First-principles data

crystal	symmetry	theory	remark	result
KLaHf2S6	P4/mmm	revPBE	doubtful: the cell is unstable against strain in DFT	bulk modulus 72 GPa
AuNiBi2	P-3m1	MACE-MPA-0 (machine-learned potential)	-	lowest optical phonon at the zone centre (negative if imaginary) 71.28 cm⁻¹